- trigonal NaAgMnBr6 (P312): r²SCAN+U+rVV10 principal EFG component Vzz at the Mn site 0.23 ×10²¹ V/m², manganese electric field gradient (EFG) asymmetry parameter 0.00, absolute value of the nuclear quadrupole coupling constant of manganese 1.81 MHz, highest NQR transition frequency for Mn 0.542 MHz, principal EFG component Vzz at the Br site 29.4 ×10²¹ V/m², bromine electric field gradient (EFG) asymmetry parameter 0.92
- hexagonal Zr3Ta2Ge3 (P63/mcm): r2SCAN free-carrier plasma energy without interband screening 2.75 eV, minimum Drude plasma frequency over polarization directions 2.02 eV, position of the lowest plasmon resonance 18.96 eV, fraction of incident sunlight absorbed by an opaque specimen 46 %, daylight transmission at 10 nm thickness 21 %, width of the hyperbolic region 0.00 eV
- monoclinic Tl2GaF8 (C2/m): r2SCAN density of states at the Fermi energy including spin-orbit interaction 0.11 per eV per atom
- In2F3 (C2/m): r2SCAN K/G 2.10, longitudinal sound velocity 3.40 km/s, transverse wave speed cT 1.83 km/s, Debye sound velocity vD 2.05 km/s, Debye temperature 233 K, theoretical minimum κL 0.57 W/(m·K)
- C45H27EuO6 (P1): r²SCAN+rVV10 volume per atom 10.2 A^3/atom
- monoclinic Mg2Au6Sn (C2/m): r2SCAN ε″ (interband, 0.5 eV) 98, ε″ (interband, 0.75 eV) 71, ε″ (interband, 1 eV) 60, ε″ (interband, 1.25 eV) 39, ε″ (interband, 1.5 eV) 28, ε″ (interband, 2 eV) 15
- tetragonal Sc2Ni5GaB2 (P4/mbm): r2SCAN mean Sc Bader volume 9.7 Å³, mean Ni Bader volume 12.9 Å³, mean Ga Bader volume 14.2 Å³, mean B Bader volume 8.7 Å³
- Tl2MnSnCl6 (R-3): r²SCAN+U+rVV10 volume per atom 27.9 A^3/atom